Simulation summary

Q: What does transition-state theory on optB88-vdW//r²SCAN+rVV10 give for the reaction O-H* + Hf(NMe2)4 → O-Hf(NMe2)3* + HNMe2 (Hf(NMe2)4 = tetrakis(dimethylamido)hafnium) at a full inhibitor layer of bis(dimethylamino)dimethylsilane (bound by SiMe2(NMe2)2 + H* → SiC4H12N* + C2H7N; 1.7 per nm²) on amorphous HfO2 with 6.7 OH per nm² (1.19 nm² cell, gas at 10 Pa) (remark: not checked against measurements; from a constrained structure, not a true saddle; includes a rearrangement of the surface; one patch of a glass that a learned potential made; the top may be a constrained point on the way into the layer; with estimated vibrations)?
A: The Ea(from adsorbed state, 250 °C) in the Arrhenius rate law is 1.09 eV, the log k (base 10, k in s⁻¹) for the surface reaction from the adsorbed state at 250 °C is -2.2, the log10 kr (reverse reaction, kr in s⁻¹) at 250 °C is 3.0 and the log10 of the probability of reaction per gas-surface collision at 250 °C is -11.2.

Q: What does transition-state theory on optB88-vdW//r²SCAN+rVV10 give for the reaction O-H* + Mn(iPr-amd)2 → O-Mn(iPr-amd)* + HiPr-amd (Mn(iPr-amd)2 = bis(N,N'-diisopropylacetamidinato)manganese) at a full inhibitor layer of (dimethylamino)trimethylsilane (bound by SiMe3(NMe2) + H* → SiC3H9* + C2H7N; 0.7 per nm²) on SiOCH model surface of methylated a-SiO2 (2.8 Si-CH3/nm², 1.4 OH/nm²) (lateral cell area 1.45 nm², under 10 Pa of gas) (remark: not checked against measurements; from a constrained structure, not a true saddle; one patch of a glass that a learned potential made; the slab may have a lower form; with estimated vibrations)?
A: The Ea(from adsorbed state, 250 °C) in the Arrhenius rate law is 0.29 eV, the log k (base 10, k in s⁻¹) for the surface reaction from the adsorbed state at 250 °C is 6.5, the log10 kr (reverse reaction, kr in s⁻¹) at 250 °C is 2.8 and the base-10 logarithm of the per-site forward rate in s⁻¹ at 250 °C, assuming no reverse reaction is 3.1.